SrCuSn3 in Cmcm
functional: r²SCAN
calculated density: 6.46 g/cc